Relaxed structures from a DFT study of these cases:
- Ge on Ga's site with added H near the interface of Al2O3 on cation-terminated In0.5Ga0.5As(001)
- Ge on Ga's site near the interface of Al2O3 on cation-terminated In0.5Ga0.5As(001)

They can include metastable forms and reference structures, such as a clean host or a free molecule. Learned potentials proposed many of the starting structures, and made any amorphous part.

A periodic cell (Al58As48Ga27GeH3In28O98, charge +1, net moment 1 μB), relaxed in r2SCAN:
263
Lattice="11.849 0 0 0 11.7451 0 0.4268 0.5867 31.418" pbc="T T T"
In 6.541 5.63 0.015
In 0.475 0.113 0.054
Ga 9.111 3.135 0.1
O 7.896 10.598 0.131
Ga 2.673 3.312 0.236
In 11.447 6.608 0.271
In 6.151 0.063 0.454
Ga 8.993 9.279 0.85
Ga 2.927 9.171 0.858
As 4.4 4.745 1.517
As 7.668 1.812 1.661
As 10.277 4.714 1.661
As 7.553 7.469 1.745
As 1.698 1.669 1.824
As 1.566 7.469 1.833
As 10.567 10.784 1.888
As 4.443 10.633 2.006
In 0.076 3.228 3.115
In 5.946 3.273 3.07
Ga 9.04 0.369 3.226
Ga 3.128 6.088 3.189
Ga 8.905 6.076 3.238
In 6.02 8.965 3.278
In 0.105 9.12 3.313
Ga 3.027 0.353 3.389
As 1.711 4.646 4.642
As 7.653 10.541 4.631
As 4.483 1.806 4.714
As 10.338 1.846 4.711
As 7.545 4.633 4.692
As 4.358 7.6 4.738
As 10.318 7.576 4.672
As 1.711 10.551 4.794
In 6.044 0.246 6.127
In 0.121 6.146 6.118
Ga 8.98 9.071 6.124
In 11.917 0.319 6.155
Ga 3.068 3.227 6.152
Ga 8.953 3.235 6.172
In 6.003 6.142 6.164
Ga 3.051 9.089 6.23
As 7.615 1.731 7.625
As 1.708 1.758 7.627
As 4.409 4.683 7.644
As 10.348 4.699 7.615
As 7.609 7.627 7.624
As 10.336 10.542 7.599
As 1.673 7.618 7.661
As 4.432 10.566 7.657
Ga 8.976 0.247 9.056
Ga 3.048 0.287 9.107
In 6.032 3.218 9.081
In 11.957 3.231 9.075
Ga 3.052 6.149 9.091
Ga 8.991 6.163 9.075
In 6.008 9.076 9.109
In 11.918 9.11 9.108
As 10.334 1.739 10.506
As 4.449 1.752 10.562
As 1.684 4.71 10.569
As 7.626 4.7 10.558
As 4.407 7.596 10.579
As 10.356 7.597 10.583
As 7.632 10.535 10.563
As 1.624 10.614 10.6
In 6.062 0.283 12.015
Ga 9.038 3.237 11.987
Ga 3.102 3.264 11.967
Ga 8.939 9.018 12.013
Ga 2.988 9.067 11.973
In 11.895 0.385 12.149
In 6.048 6.158 12.058
In 11.958 6.154 12.087
H 10.931 1.651 13.342
As 4.431 10.485 13.357
As 1.809 1.843 13.505
As 7.662 1.801 13.492
As 10.378 4.647 13.545
As 4.456 4.661 13.505
As 10.331 10.44 13.503
As 7.673 7.562 13.58
As 1.681 7.651 13.563
Ga 3.155 11.995 14.764
Ga 3.071 6.121 14.943
In 6.016 9.112 14.881
Ge 9.02 12.011 14.885
In 5.997 3.196 15.047
In 11.956 3.176 15.047
Ga 9.05 6.066 15.076
In 11.83 8.962 15.116
As 1.638 10.709 16.194
As 7.483 10.77 16.302
As 4.527 1.473 16.365
As 4.516 7.57 16.392
As 10.39 1.548 16.492
As 7.673 4.552 16.548
As 1.766 4.7 16.476
As 10.397 7.421 16.717
Ga 2.921 9.068 17.418
Ga 8.8 9.12 17.511
Ga 3.074 2.924 17.635
In 6.435 6.46 17.808
Ga 8.88 2.808 17.995
In 0.498 0.437 18.056
O 1.538 8.021 18.142
In 6.077 0.445 18.333
In 0.565 6.181 18.33
O 7.377 8.208 18.367
O 1.615 2.137 18.578
O 7.869 1.499 18.929
O 4.346 3.349 18.937
H 9.755 3.64 18.967
O 2.819 10.045 19.087
O 8.767 10.194 19.111
O 3.367 6.033 19.509
O 4.313 0.727 19.606
Al 1.366 8.989 19.592
O 5.75 10.301 19.649
O 0.748 4.63 19.779
Al 4.587 4.855 19.787
O 6.077 5.852 19.788
Al 7.24 9.329 19.756
O 11.516 9.353 19.819
O 11.684 11.782 19.966
Al 1.167 2.959 20.08
Al 10.213 10.664 20.133
Al 4.047 10.809 20.151
O 11.838 6.977 20.466
Al 4.389 2.264 20.592
Al 8.04 1.487 20.759
O 11.482 2.515 20.82
O 6.296 2.213 20.885
O 2.3 8.335 20.943
Al 3.121 6.823 21.004
O 9.6 0.501 21.117
O 2.622 2.94 21.088
O 7.216 8.232 21.18
Al 0.485 5.526 21.263
Al 11.032 8.353 21.331
O 4.775 4.035 21.37
Al 6.226 6.73 21.363
O 9.613 9.548 21.398
O 8.592 3.112 21.49
Al 11.446 0.87 21.66
O 3.224 10.626 21.799
Al 10.319 3.301 21.948
Al 6.731 3.699 21.908
O 7.367 11.931 21.914
O 2.151 5.67 21.998
O 4.578 6.936 21.982
O 4.33 1.206 22.177
O 10.982 4.923 22.237
O 1.28 0.932 22.39
Al 3.091 4.087 22.443
O 6.952 5.448 22.353
O 9.926 7.401 22.458
Al 8.523 8.563 22.488
O 0.367 9.066 22.51
Al 2.186 9.255 22.47
Al 6.009 1.087 22.619
Al 9.003 11.501 22.813
Al 2.9 12.106 22.829
O 10.886 11.444 23.031
O 11.037 2.31 23.238
O 6.546 2.698 23.353
Al 10.298 6.046 23.498
O 1.629 3.752 23.606
O 2.91 8.103 23.631
O 4.189 4.75 23.698
O 8.578 9.969 23.663
Al 1.08 2.062 23.802
Al 3.835 6.56 23.814
O 7.634 7.692 23.817
Al 11.834 10.228 23.817
O 8.856 1.179 23.946
Al 7.282 5.997 24.048
O 1.823 10.339 24.062
O 8.969 5.181 24.234
O 6.195 0.461 24.377
O 2.825 1.291 24.363
O 11.783 6.368 24.435
Al 7.35 1.784 24.609
Al 1.209 5.113 24.731
O 5.324 6.814 24.722
Al 10.337 1.676 24.9
Al 8.201 8.939 25.092
Al 2.432 8.984 25.097
O 12.116 1.448 25.234
Al 5.067 4.627 25.243
O 6.823 4.777 25.245
O 2.66 5.945 25.25
O 11.046 9.553 25.233
O 6.382 9.541 25.385
O 9.498 7.557 25.543
Al 8.562 4.141 25.706
Al 11.432 7.771 25.705
O 10.264 3.357 25.773
Al 3.718 1.451 25.891
Al 5.425 8.157 25.893
Al 6.101 11.219 25.853
O 4.659 3.009 25.966
O 7.855 2.52 26.075
O 1.273 8.315 26.211
O 3.757 8.752 26.214
O 9.77 0.493 26.265
O 1.063 4.301 26.308
O 4.593 11.788 26.54
O 8.615 9.693 26.691
Al 10.308 10.502 26.699
Al 0.762 1.044 26.844
O 4.561 5.348 26.899
Al 2.648 5.1 27.023
O 11.165 6.564 27.048
O 2.417 1.483 27.127
Al 11.443 3.663 27.087
Al 9.4 6.646 27.052
O 6.597 7.465 27.078
O 12.117 11.169 27.061
O 6.968 12.046 27.202
O 8.752 5.033 27.254
Al 8.482 1.266 27.365
Al 2.624 8.091 27.597
Al 4.887 3.652 27.739
O 11.571 2.067 27.868
O 1.942 6.448 27.982
Al 7.65 8.829 28.032
Al 5.625 6.323 28.124
O 3.133 3.803 28.21
O 10.838 9.445 28.21
Al 12.131 6.202 28.448
O 4.189 7.551 28.404
O 6.071 9.705 28.434
Al 5.436 12.09 28.356
O 4.939 2.079 28.47
O 8.84 2.653 28.542
O 6.297 4.603 28.474
O 8.884 7.457 28.463
Al 12.227 10.411 28.621
Al 8.043 4.209 28.721
O 11.77 4.491 28.685
O 1.976 9.518 28.689
Al 3.105 1.945 28.761
O 9.254 12.035 28.811
O 3.731 11.893 29.149
Al 10.562 1.417 29.222
Al 5.21 8.559 29.429
Al 10.008 8.467 29.46
O 8.449 9.49 29.523
O 6.206 7.108 29.742
O 11.45 7.178 29.68
O 11.761 11.772 29.718
Al 3.038 10.466 29.764
Al 8.094 11.15 29.788
O 6.537 12.017 29.832
O 1.743 2.131 29.921
Al 0.654 3.534 30.019
O 8.345 4.743 30.436
O 10.908 2.676 30.572
O 4.194 9.372 30.586
H 4.151 3.261 30.691
O 1.501 4.652 31.069
O 10.474 8.81 31.181
O 2.149 10.774 31.25

A periodic cell (Al58As48Ga27GeH3In28O98, charge +2), relaxed in r2SCAN:
263
Lattice="11.849 0 0 0 11.7451 0 0.4268 0.5867 31.418" pbc="T T T"
In 0.47 0.121 0.048
In 6.535 5.637 0.008
Ga 9.101 3.145 0.099
O 7.893 10.612 0.135
Ga 2.663 3.322 0.23
In 11.449 6.602 0.268
In 6.143 0.069 0.457
Ga 2.911 9.172 0.848
Ga 8.987 9.284 0.842
As 4.395 4.748 1.503
As 7.66 1.818 1.656
As 10.267 4.717 1.658
As 7.545 7.472 1.734
As 1.695 1.67 1.816
As 1.56 7.467 1.827
As 10.564 10.79 1.874
As 4.43 10.63 1.996
In 0.063 3.221 3.097
In 5.933 3.275 3.056
Ga 9.037 0.372 3.205
Ga 3.125 6.085 3.171
Ga 8.892 6.076 3.226
In 6.005 8.96 3.26
In 0.092 9.12 3.293
Ga 3.022 0.351 3.377
As 1.711 4.631 4.614
As 7.656 10.532 4.596
As 4.477 1.804 4.702
As 10.326 1.843 4.701
As 7.533 4.629 4.68
As 4.35 7.59 4.725
As 10.308 7.575 4.655
As 1.7 10.546 4.775
In 6.068 0.248 6.08
In 11.907 0.312 6.128
Ga 3.058 3.22 6.133
In 0.121 6.132 6.068
In 5.99 6.13 6.148
Ga 8.962 9.063 6.099
Ga 8.937 3.23 6.155
Ga 3.035 9.077 6.199
As 7.607 1.725 7.621
As 1.686 1.753 7.609
As 4.398 4.67 7.633
As 10.341 4.705 7.578
As 1.661 7.591 7.628
As 7.598 7.616 7.607
As 10.318 10.54 7.576
As 4.454 10.556 7.586
Ga 8.966 0.233 9.038
Ga 3.09 0.277 9.011
In 11.92 3.237 9.043
Ga 8.987 6.153 9.044
In 11.864 9.048 9.044
In 6.006 3.196 9.073
Ga 3.03 6.127 9.068
In 5.98 9.058 9.071
As 1.713 10.489 10.444
As 10.308 1.74 10.531
As 7.644 4.669 10.521
As 7.585 10.54 10.525
As 4.4 1.74 10.552
As 1.659 4.693 10.557
As 4.396 7.562 10.551
As 10.335 7.572 10.59
In 0.432 0.573 11.707
Ga 8.843 8.985 11.942
In 6.006 0.264 11.99
Ga 3.064 3.261 11.984
Ga 9.013 3.257 12.025
In 6.071 6.14 11.991
Ga 2.992 9.011 11.967
In 11.938 6.111 12.093
H 11.097 11.205 13.012
As 4.371 10.476 13.346
As 4.484 4.666 13.441
As 7.571 1.813 13.459
As 1.706 1.864 13.54
As 10.337 4.656 13.586
As 7.598 7.575 13.565
As 1.621 7.655 13.567
As 10.046 10.314 13.693
Ga 3.123 6.141 14.849
Ga 3.061 11.95 14.758
In 5.931 9.103 14.899
Ge 8.868 0.359 14.962
In 11.73 3.046 15.126
In 5.951 3.207 15.056
Ga 9.01 6.133 15.094
In 11.719 8.842 15.211
As 1.946 4.407 16.203
As 1.536 10.644 16.183
As 4.567 1.345 16.318
As 7.423 10.727 16.332
As 7.669 4.531 16.529
As 4.45 7.558 16.452
As 10.385 1.313 16.589
As 10.348 7.335 16.819
Ga 2.84 9.088 17.507
Ga 8.808 9.104 17.522
Ga 3.172 2.74 17.637
In 6.471 6.457 17.78
Ga 8.916 2.742 17.955
In 1.627 5.8 18.242
O 1.524 7.882 18.206
In 6.111 0.406 18.338
O 7.346 8.221 18.373
In 1.189 11.747 18.521
O 1.698 2.057 18.643
O 7.853 1.494 18.938
O 4.352 3.383 18.931
H 9.731 3.616 18.94
O 2.852 10.277 18.99
O 8.735 10.201 19.133
O 3.36 6.038 19.53
O 4.348 0.777 19.616
O 5.745 10.312 19.677
O 0.811 4.659 19.795
Al 4.635 4.856 19.803
O 6.063 5.904 19.782
Al 0.919 8.389 19.751
Al 7.228 9.34 19.759
O 11.294 9.287 19.807
Al 1.193 2.95 20.1
Al 10.168 10.72 20.148
O 11.761 11.703 20.116
Al 4.076 10.854 20.165
Al 4.42 2.29 20.629
O 11.913 7.114 20.685
Al 8.046 1.514 20.761
O 11.501 2.54 20.818
O 6.31 2.258 20.907
O 2.33 8.393 20.853
O 9.622 0.56 21.1
O 2.646 2.957 21.109
Al 3.15 6.882 21.059
O 7.214 8.264 21.198
Al 0.494 5.554 21.281
O 4.778 4.072 21.383
Al 6.251 6.751 21.368
O 8.6 3.144 21.497
Al 10.904 8.461 21.471
O 9.541 9.704 21.517
Al 11.457 0.9 21.709
O 3.238 10.665 21.792
Al 10.327 3.328 21.939
Al 6.785 3.717 21.938
O 7.378 11.953 21.909
O 2.176 5.699 21.988
O 4.61 6.967 21.978
O 4.348 1.22 22.196
O 10.955 4.974 22.204
O 1.298 0.968 22.415
O 6.966 5.475 22.363
Al 2.177 9.311 22.412
Al 3.1 4.112 22.46
O 9.842 7.462 22.496
O 0.356 9.169 22.494
Al 6.028 1.104 22.64
Al 8.434 8.636 22.553
Al 9.008 11.495 22.813
Al 2.912 12.128 22.86
O 10.879 11.504 23.086
O 11.05 2.346 23.231
O 6.556 2.72 23.375
Al 10.271 6.081 23.497
O 1.619 3.8 23.6
O 2.88 8.12 23.572
O 4.187 4.776 23.715
O 8.526 10.018 23.737
Al 1.097 2.102 23.821
O 8.858 1.206 23.931
Al 3.815 6.582 23.857
O 7.589 7.729 23.858
Al 11.858 10.303 23.852
O 1.851 10.384 24.046
Al 7.26 6.03 24.072
O 8.955 5.212 24.239
O 6.202 0.477 24.387
O 2.834 1.338 24.378
O 11.766 6.404 24.413
Al 7.363 1.794 24.625
Al 1.19 5.152 24.739
O 5.312 6.842 24.732
Al 10.338 1.688 24.889
Al 2.429 9 25.061
Al 8.177 8.965 25.144
O 12.12 1.471 25.235
O 2.64 5.991 25.245
O 11.044 9.584 25.23
Al 5.071 4.624 25.253
O 6.82 4.796 25.256
O 6.369 9.565 25.42
O 9.489 7.588 25.553
Al 8.565 4.16 25.708
Al 11.42 7.806 25.705
O 10.268 3.379 25.759
Al 3.717 1.471 25.913
Al 5.419 8.178 25.915
Al 6.096 11.243 25.869
O 4.664 3.019 25.979
O 7.859 2.542 26.085
O 1.268 8.342 26.181
O 3.746 8.773 26.182
O 9.763 0.514 26.259
O 1.061 4.327 26.306
O 4.587 11.806 26.552
O 8.613 9.716 26.727
Al 10.3 10.528 26.711
Al 0.755 1.067 26.852
O 4.552 5.362 26.893
Al 2.645 5.122 27.032
O 11.167 6.586 27.039
O 2.411 1.503 27.14
Al 11.436 3.685 27.085
Al 9.4 6.665 27.059
O 6.612 7.475 27.076
O 12.108 11.192 27.058
O 6.961 12.074 27.21
O 8.76 5.048 27.256
Al 8.482 1.282 27.37
Al 2.619 8.121 27.574
Al 4.882 3.67 27.75
O 11.561 2.09 27.866
O 1.94 6.479 27.971
Al 5.63 6.337 28.115
Al 7.654 8.839 28.059
O 3.127 3.826 28.215
O 10.843 9.457 28.211
Al 12.131 6.224 28.442
O 4.197 7.58 28.364
O 6.081 9.713 28.449
Al 5.433 12.116 28.369
O 4.931 2.101 28.483
O 8.848 2.666 28.548
O 6.299 4.618 28.463
O 8.888 7.467 28.477
Al 12.226 10.432 28.618
Al 8.045 4.221 28.72
O 11.77 4.513 28.68
O 1.977 9.541 28.668
Al 3.099 1.965 28.775
O 9.252 12.044 28.806
Al 10.55 1.441 29.221
O 3.728 11.913 29.16
Al 5.202 8.568 29.425
Al 10.017 8.48 29.468
O 8.459 9.501 29.544
O 6.19 7.113 29.738
O 11.455 7.194 29.678
O 11.756 11.794 29.71
Al 3.033 10.478 29.757
Al 8.093 11.162 29.792
O 6.538 12.033 29.835
O 1.731 2.151 29.924
Al 0.643 3.554 30.021
O 8.336 4.754 30.435
O 10.899 2.695 30.571
O 4.178 9.374 30.577
H 4.136 3.268 30.682
O 1.491 4.67 31.071
O 10.48 8.813 31.19
O 2.133 10.774 31.239

A periodic cell (Al58As48Ga27GeH3In28O98, charge +2), relaxed in r2SCAN:
263
Lattice="11.849 0 0 0 11.7451 0 0.4268 0.5867 31.418" pbc="T T T"
In 0.482 0.112 0.045
In 6.55 5.631 0.004
Ga 9.119 3.139 0.092
O 7.905 10.606 0.13
Ga 2.676 3.312 0.222
In 11.457 6.613 0.264
In 6.158 0.069 0.448
Ga 9.005 9.288 0.841
Ga 2.937 9.173 0.855
As 4.409 4.749 1.505
As 7.675 1.819 1.652
As 10.286 4.721 1.655
As 7.565 7.474 1.733
As 1.711 1.668 1.816
As 1.576 7.471 1.828
As 10.578 10.794 1.881
As 4.452 10.638 2.001
In 0.091 3.234 3.091
In 5.956 3.281 3.053
Ga 9.052 0.386 3.206
Ga 3.144 6.093 3.172
Ga 8.918 6.088 3.224
In 6.033 8.969 3.258
In 0.119 9.129 3.296
Ga 3.04 0.36 3.379
As 1.73 4.646 4.621
As 7.668 10.556 4.603
As 4.499 1.814 4.703
As 10.351 1.861 4.698
As 7.556 4.642 4.678
As 4.369 7.609 4.724
As 10.332 7.591 4.661
As 1.723 10.557 4.784
In 6.063 0.25 6.098
In 11.926 0.329 6.128
Ga 3.085 3.236 6.13
Ga 8.969 3.256 6.15
In 6.013 6.149 6.138
In 0.144 6.151 6.079
Ga 8.998 9.105 6.091
Ga 3.066 9.095 6.211
As 7.63 1.743 7.603
As 1.725 1.76 7.604
As 4.423 4.693 7.633
As 10.369 4.719 7.597
As 1.691 7.612 7.636
As 7.616 7.665 7.577
As 4.452 10.576 7.636
As 10.347 10.569 7.595
Ga 8.981 0.282 9.037
In 0.141 3.25 9.036
In 6.031 3.202 9.049
Ga 9.022 6.237 9.001
Ga 3.069 0.293 9.073
Ga 3.068 6.155 9.075
In 6.02 9.083 9.086
In 11.932 9.102 9.06
As 10.399 1.733 10.523
As 7.616 4.783 10.467
As 7.653 10.547 10.543
As 1.669 10.572 10.542
As 4.434 1.773 10.56
As 1.696 4.722 10.56
As 4.433 7.59 10.568
As 10.368 7.626 10.572
Ga 9.309 3.567 11.686
In 5.979 11.943 11.945
Ga 3.062 3.256 11.987
Ga 2.996 9.041 11.954
Ga 8.958 9.05 12.011
In 11.983 0.306 12.069
In 6.06 6.175 12.072
In 11.986 6.189 12.064
H 8.35 2.376 12.857
As 4.377 10.476 13.373
As 1.704 1.842 13.484
As 4.443 4.671 13.491
As 10.353 10.491 13.497
As 10.403 4.689 13.566
As 7.675 7.6 13.572
As 1.679 7.667 13.568
As 7.414 1.554 13.758
Ga 3.09 0.278 14.749
Ga 3.066 6.133 14.941
In 5.992 9.116 14.884
Ge 9.04 11.932 14.995
In 11.965 3.203 15.092
Ga 9.026 6.111 15.078
In 11.824 8.977 15.122
In 5.889 3.28 15.169
As 1.629 10.711 16.206
As 4.482 1.447 16.383
As 4.509 7.57 16.403
As 7.467 10.721 16.354
As 10.394 1.558 16.516
As 1.78 4.707 16.491
As 7.681 4.572 16.561
As 10.409 7.416 16.722
Ga 2.919 9.075 17.432
Ga 8.807 9.087 17.555
Ga 3.058 2.909 17.663
In 6.422 6.463 17.833
Ga 8.871 2.808 18.021
In 0.504 0.419 18.09
O 1.529 8.033 18.142
In 6.062 0.449 18.37
In 0.6 6.178 18.368
O 7.378 8.193 18.404
O 1.594 2.138 18.591
O 7.862 1.496 18.935
O 4.34 3.348 18.94
H 9.744 3.656 18.977
O 2.807 10.053 19.092
O 8.76 10.195 19.122
O 3.334 6.023 19.514
O 4.296 0.727 19.612
Al 1.354 8.992 19.602
O 5.742 10.306 19.656
O 0.732 4.621 19.794
Al 4.563 4.851 19.801
O 6.052 5.851 19.797
Al 7.233 9.332 19.783
O 11.502 9.349 19.819
O 11.676 11.778 19.986
Al 1.15 2.951 20.102
Al 10.204 10.664 20.153
Al 4.035 10.809 20.167
O 11.835 6.972 20.469
Al 4.378 2.26 20.612
Al 8.028 1.482 20.776
O 11.46 2.512 20.826
O 6.284 2.208 20.885
O 2.292 8.333 20.943
Al 3.103 6.817 21.015
O 9.586 0.495 21.126
O 2.612 2.934 21.096
O 7.198 8.23 21.198
Al 0.468 5.52 21.281
Al 11.021 8.346 21.338
O 4.761 4.028 21.378
Al 6.211 6.726 21.379
O 9.599 9.537 21.401
O 8.578 3.108 21.496
Al 11.43 0.875 21.688
O 3.214 10.619 21.805
Al 6.718 3.692 21.918
O 7.352 11.922 21.92
Al 10.302 3.3 21.962
O 2.135 5.664 22.006
O 4.561 6.925 21.985
O 4.319 1.19 22.184
O 10.965 4.92 22.25
O 1.272 0.929 22.399
O 6.937 5.441 22.36
Al 3.077 4.082 22.457
O 9.919 7.394 22.462
Al 8.514 8.555 22.501
O 0.359 9.063 22.51
Al 2.177 9.248 22.476
Al 5.996 1.072 22.638
Al 8.989 11.496 22.829
Al 2.886 12.092 22.844
O 10.872 11.435 23.038
O 11.026 2.295 23.238
O 6.531 2.687 23.358
Al 10.283 6.047 23.516
O 1.617 3.748 23.613
O 2.9 8.096 23.635
O 4.179 4.742 23.706
O 8.57 9.962 23.671
Al 1.078 2.056 23.815
Al 3.825 6.554 23.829
O 7.629 7.684 23.825
Al 11.826 10.222 23.822
O 8.843 1.177 23.952
Al 7.262 5.993 24.059
O 1.818 10.337 24.062
O 8.954 5.174 24.239
O 2.817 1.286 24.372
O 11.777 6.365 24.439
O 6.186 12.197 24.387
Al 7.337 1.78 24.622
Al 1.2 5.111 24.74
O 5.323 6.809 24.72
Al 10.327 1.67 24.908
Al 8.196 8.931 25.1
Al 2.428 8.982 25.102
O 12.107 1.444 25.24
Al 5.059 4.607 25.248
O 6.813 4.763 25.25
O 11.041 9.546 25.237
O 2.653 5.942 25.255
O 6.379 9.534 25.388
O 9.496 7.549 25.543
Al 8.555 4.135 25.71
Al 11.429 7.768 25.711
O 10.259 3.353 25.774
Al 3.713 1.439 25.9
Al 5.422 8.15 25.895
Al 6.096 11.208 25.863
O 4.655 2.994 25.973
O 7.849 2.516 26.085
O 1.269 8.312 26.215
O 3.754 8.744 26.214
O 1.059 4.295 26.314
O 9.763 12.232 26.267
O 4.587 11.777 26.548
O 8.612 9.685 26.698
Al 10.303 10.497 26.704
Al 0.755 1.038 26.85
O 4.557 5.338 26.899
Al 2.644 5.093 27.03
O 2.411 1.474 27.134
Al 11.437 3.659 27.09
Al 9.397 6.64 27.054
O 11.161 6.558 27.051
O 6.596 7.456 27.077
O 12.111 11.164 27.062
O 6.963 12.04 27.206
O 8.747 5.027 27.256
Al 8.477 1.259 27.37
Al 2.621 8.085 27.6
Al 4.884 3.644 27.746
O 11.566 2.064 27.873
O 1.939 6.442 27.986
Al 7.647 8.821 28.038
Al 5.623 6.316 28.123
O 3.129 3.796 28.215
O 10.835 9.44 28.213
Al 12.127 6.197 28.449
O 4.188 7.544 28.404
O 6.07 9.7 28.433
Al 5.432 12.082 28.361
O 4.937 2.072 28.477
O 6.294 4.597 28.478
O 8.882 7.45 28.466
O 8.841 2.646 28.551
Al 12.223 10.406 28.623
Al 8.041 4.203 28.722
O 11.765 4.487 28.688
O 1.972 9.511 28.691
Al 3.104 1.938 28.764
O 9.252 12.026 28.81
Al 10.555 1.416 29.225
O 3.727 11.888 29.155
Al 5.208 8.554 29.426
Al 10.007 8.462 29.462
O 8.445 9.481 29.533
O 6.207 7.106 29.739
O 11.445 7.172 29.681
O 11.76 11.77 29.718
Al 3.035 10.458 29.763
Al 8.093 11.143 29.788
O 6.536 12.008 29.834
O 1.745 2.13 29.928
Al 0.654 3.532 30.018
O 8.348 4.744 30.435
O 10.909 2.674 30.576
O 4.195 9.368 30.586
H 4.162 3.269 30.683
O 1.501 4.651 31.069
O 10.487 8.817 31.18
O 2.15 10.769 31.253
